First-principles data

At the HSE06-D3(BJ)//r2SCAN+rVV10 level, the reaction [C3H3N2]H* + HfCl4 → [C3H3N2]HfCl3* + HCl at a full inhibitor layer of imidazole (bound by imidazole + OH* → C3H3N2* + H2O; 3.3 per nm²) on amorphous HfO2 with 6.7 OH per nm² (1.19 nm² cell) (remark: not checked against measurements; one patch of a glass that a learned potential made) shows a reaction energy (from the separated reactants to the separated products) of -0.73 eV.
According to transition-state theory on ωB97M-V//r2SCAN+rVV10, the reaction Cl* + Si3H8 → SiH3* + SiH2(SiH3)Cl on (2×1)-reconstructed Si0.5Ge0.5(100) with each dimer atom capped by one Cl (1.22 nm² slab cell, gas phase at 10 Pa) (remark: r2SCAN+rVV10 missed its lab check on sticking probabilities; a lower path may exist; one random arrangement of the alloy; with estimated vibrations) has a log10 of the net rate per site in s⁻¹, ignoring competing reactions (150 °C) of -21.2, a log10 of the net rate per site in s⁻¹, ignoring competing reactions (250 °C) of -17.4, a log10 of the net rate per site in s⁻¹, ignoring competing reactions (350 °C) of -14.8 and a log10 of the net rate per site in s⁻¹, ignoring competing reactions (450 °C) of -12.9.
According to transition-state theory on rev-vdW-DF2//r2SCAN+rVV10, the reaction O-H* + Ru(acac)2(CO)2 → O-Ru(acac)(CO)2* + Hacac (Ru(acac)2(CO)2 = bis(acetylacetonato)dicarbonylruthenium) on H/O/TiN(111) with a full O layer on the next-layer N sites and an H:O ratio of 1:3, H sitting on O (1.62 nm² slab cell, gas phase at 10 Pa) (remark: this method missed its lab check on sticking probabilities; from a constrained structure, not a true saddle; its electronic state is in doubt; with estimated vibrations) has a Arrhenius activation energy of the reaction from the adsorbed state (250 °C) of 0.81 eV, a log10 of the rate constant of the reaction from the adsorbed state in s⁻¹ (250 °C) of 3.3 and a log10 of the reaction probability per collision (250 °C) of -10.8.
At the transition-state theory on r2SCAN+rVV10 level, the reaction C5H13O3Si* + H2O → C5H14O3Si + OH* at a full inhibitor layer of trimethoxy(propyl)silane (bound by Si(nPr)(OMe)3 + H* → SiC5H13O2* + CH4O; 2.0 per nm²) on W native oxide, modeled as a-WO3 with 4.1 OH/nm² (1.46 nm² slab cell, gas phase at 10 Pa) (remark: this method missed its lab check on layers' densities and losses; a higher saddle may lie on the way; one patch of a glass that a learned potential made; with estimated vibrations) shows a log10 of the net rate per site in s⁻¹, ignoring competing reactions (150 °C) of -12.3, a log10 of the net rate per site in s⁻¹, ignoring competing reactions (250 °C) of -9.9, a log10 of the net rate per site in s⁻¹, ignoring competing reactions (350 °C) of -8.3 and a log10 of the net rate per site in s⁻¹, ignoring competing reactions (450 °C) of -7.1.
According to transition-state theory on rev-vdW-DF2//r2SCAN+rVV10, the reaction OMe* + HfCl4 → Cl* + HfCl3(OMe) on α-cristobalite SiO2(101) with 4.9 OCH3 per nm² (1.63 nm² cell, gas at 10 Pa) (remark: this method missed its lab check on sticking probabilities) has a log10 of the net rate per site in s⁻¹, ignoring competing reactions (150 °C) of -9.5, a log10 of the net rate per site in s⁻¹, ignoring competing reactions (250 °C) of -8.0, a log10 of the net rate per site in s⁻¹, ignoring competing reactions (350 °C) of -7.0 and a log10 of the net rate per site in s⁻¹, ignoring competing reactions (450 °C) of -6.3.
According to transition-state theory on rev-vdW-DF2//r2SCAN+rVV10, tricarbonyl(trimethylenemethane)ruthenium adsorbed on a full inhibitor layer of (dimethylamino)trimethylsilane (bound by SiMe3(NMe2) → SiC3H9* + C2H6N*; 1.2 per nm²) on W(110), with half a layer of O in threefold hollows (2×1) (1.70 nm² cell, gas at 10 Pa) (remark: not checked against measurements; the inhibitors move aside, over an unknown barrier; with estimated vibrations) has a log10 of the equilibrium fractional coverage by the intact molecule, ignoring reactions (250 °C) of -11.3.
At the transition-state theory on rev-vdW-DF2//r2SCAN+rVV10 level, the reaction Ru(tmm)(CO)3 → C7H5O3Ru* + H* (by C-H scission; Ru(tmm)(CO)3 = tricarbonyl(trimethylenemethane)ruthenium) on bare (110) face of tantalum (1.23 nm² slab cell, gas phase at 10 Pa) (remark: this method missed its lab check on sticking probabilities; the adsorbed molecule has a nearly broken bond) shows a log10 of the net rate per site in s⁻¹, ignoring competing reactions (150 °C) of 4.2, a log10 of the net rate per site in s⁻¹, ignoring competing reactions (250 °C) of 4.2, a log10 of the net rate per site in s⁻¹, ignoring competing reactions (350 °C) of 4.1 and a log10 of the net rate per site in s⁻¹, ignoring competing reactions (450 °C) of 4.1.
At the transition-state theory on optB88-vdW//r2SCAN+rVV10 level, the reaction C6H5S* + H2 → PhSH + H* at a full inhibitor layer of benzenethiol (bound by PhSH → C6H5S* + ½ H2; 5.4 per nm²) on bare (111) face of copper (1.48 nm² slab cell, gas phase at 10 Pa) (remark: r2SCAN+rVV10 missed its lab check on layers' densities and losses; a higher saddle may lie on the way; may be too slow, as its settled product isn't used; the loss may only thin the layer) shows a log10 of the net rate per site in s⁻¹, ignoring competing reactions (150 °C) of -8.8, a log10 of the net rate per site in s⁻¹, ignoring competing reactions (250 °C) of -6.5, a log10 of the net rate per site in s⁻¹, ignoring competing reactions (350 °C) of -4.9 and a log10 of the net rate per site in s⁻¹, ignoring competing reactions (450 °C) of -3.8.
At the transition-state theory on rev-vdW-DF2//r2SCAN+rVV10 level, the reaction Mo(PhEt)2 → C16H19Mo* + H* (by C-H scission; Mo(PhEt)2 = bis(ethylbenzene)molybdenum) on wurtzite CoO(0001) with 5.7 bridging OH per nm² (a model of native cobalt oxide) (1.40 nm² slab cell, gas phase at 10 Pa) (remark: this method missed its lab check on sticking probabilities; a lower path may exist; a spin crossing wasn't calculated; a structure isn't fully relaxed; the product can fall back, so it assumes a further step that takes 1 s; this method nearly closes the oxide's gap; with estimated vibrations) shows a log10 of the net rate per site in s⁻¹, ignoring competing reactions (150 °C) of -19.1, a log10 of the net rate per site in s⁻¹, ignoring competing reactions (250 °C) of -18.1, a log10 of the net rate per site in s⁻¹, ignoring competing reactions (350 °C) of -17.4 and a log10 of the net rate per site in s⁻¹, ignoring competing reactions (450 °C) of -16.9.
At the transition-state theory on rev-vdW-DF2//r2SCAN+rVV10 level, trimethoxy(propyl)silane adsorbed on bare (0001) face of cobalt (A = 1.47 nm² per cell) (remark: this method missed its lab check on desorption) shows a Arrhenius activation energy of molecular desorption (250 °C) of 1.08 eV, a log10 of the rate constant of molecular desorption in s⁻¹ (150 °C) of 6.9, a log10 of the rate constant of molecular desorption in s⁻¹ (250 °C) of 9.4, a log10 of the rate constant of molecular desorption in s⁻¹ (350 °C) of 11.1 and a log10 of the rate constant of molecular desorption in s⁻¹ (450 °C) of 12.3.
At the rev-vdW-DF2//r2SCAN+rVV10 level, the reaction [C2H5S2]* + MoCl5 → Cl* + [C2H5S2]MoCl4 at a full inhibitor layer of 1,2-ethanedithiol (bound by ethanedithiol + OH* → C2H5S2* + H2O; 2.7 per nm²) on amorphous Al2O3 with 7.2×10¹⁴ OH/cm² (A = 1.11 nm² per cell) (remark: not checked against measurements; an unconfirmed saddle; one patch of a glass that a learned potential made; the slab has a lower form) shows a transition-state energy (relative to the separated reactants) of -1.01 eV and an activation barrier (from the adsorbed state) of 0.23 eV.
According to r2SCAN+rVV10, the reaction MoCl5 → MoCl4* + Cl* at a full inhibitor layer of (dimethylamino)trimethylsilane (bound by SiMe3(NMe2) → SiC3H9* + C2H6N*; 1.1 per nm²), less one molecule per cell, on Ru(0001), with a quarter layer of O in hcp hollows (2×2) (1.76 nm² cell) (remark: not checked against measurements; other bonds change too) has a reaction energy (from the separated reactants to the adsorbed products) of -5.07 eV.